Simulation summary

RbSi3As3 [Pbam] by r2SCAN+rVV10 => ΔE(VB1–VB2) 0.00 eV
RaBi2F8 [C2/m, No. 12] by r2SCAN => ΔE(VB1–VB2) 0.35 eV
CuGa3P2Se2 [P-4m2, No. 115] by r2SCAN => ΔE(VB1–VB2) 0.00 eV
HfO(SO4) [C2/c, No. 15] by r2SCAN => ΔE(VB1–VB2) 0.07 eV
Sr2PdH4 [Pnma, No. 62] by r2SCAN => ΔE(VB1–VB2) 0.08 eV
FrLi3S2 [C2/m] by r2SCAN => ΔE(VB1–VB2) 0.06 eV
Ca2Ti2O5Br2 [I4/mmm] by r2SCAN+rVV10 => ΔE(VB1–VB2) 0.00 eV
Cs2Ag2SeS [P21/m, No. 11] by r2SCAN+rVV10 => ΔE(VB1–VB2) 0.04 eV
C4H8ClLiO2 [P212121, No. 19] by r2SCAN+rVV10 => ΔE(VB1–VB2) 0.00 eV
Na2TaNbN4 [P2/m] by r2SCAN => ΔE(VB1–VB2) 0.00 eV
Cs2LiIrBr6 [P-3m1, No. 164] by r2SCAN+rVV10 => ΔE(VB1–VB2) 0.01 eV
C14H11N3O2S [P-1, No. 2] by r2SCAN+rVV10 => ΔE(VB1–VB2) 0.09 eV
RbNaInF5 [C2/c, No. 15] by r2SCAN => ΔE(VB1–VB2) 0.00 eV
Mg(IO3)2 [P21, No. 4] by r2SCAN => ΔE(VB1–VB2) 0.00 eV
YSeF [P-6m2, No. 187] by r2SCAN => ΔE(VB1–VB2) 0.00 eV
Tl2SeS2 [Cmc21, No. 36] by r2SCAN+rVV10 => ΔE(VB1–VB2) 0.00 eV
ZrOSCl6 [P21/c, No. 14] by r2SCAN+rVV10 => ΔE(VB1–VB2) 0.00 eV
CsCeS2Cl [P21/m] by r2SCAN+rVV10 => ΔE(VB1–VB2) 0.04 eV
BaZrSe3 [Pnma, No. 62] by r2SCAN+rVV10 => ΔE(VB1–VB2) 0.02 eV
CsRbSnCl6 [P312] by r2SCAN+rVV10 => ΔE(VB1–VB2) 0.00 eV
Rb2Ag2CaBr6 [C2/m] by r2SCAN+rVV10 => ΔE(VB1–VB2) 0.09 eV
C6H12ClNO3 [P21] by r2SCAN+rVV10 => ΔE(VB1–VB2) 0.00 eV
C6H19N4O7P [P21, No. 4] by r2SCAN+rVV10 => ΔE(VB1–VB2) 0.00 eV
Na4BaO3 [Cc, No. 9] by r2SCAN => ΔE(VB1–VB2) 0.00 eV
Cs2ScGaS4 [Fddd] by r2SCAN+rVV10 => ΔE(VB1–VB2) 0.00 eV
HgHfCl6 [R-3] by r2SCAN+rVV10 => ΔE(VB1–VB2) 0.02 eV
FrCuS [Cmcm, No. 63] by r2SCAN+rVV10 => ΔE(VB1–VB2) 0.23 eV
Fr5KH6 [C2/m] by r2SCAN+rVV10 => ΔE(VB1–VB2) 0.26 eV
IrSiTe [P21/c] by r2SCAN => ΔE(VB1–VB2) 0.45 eV
NaCa2SbO [P4/mmm, No. 123] by r2SCAN => ΔE(VB1–VB2) 0.00 eV
La2ZnO4 [C2/m] by r2SCAN => ΔE(VB1–VB2) 0.03 eV
Ca2YSbO6 [Pc, No. 7] by r2SCAN => ΔE(VB1–VB2) 0.00 eV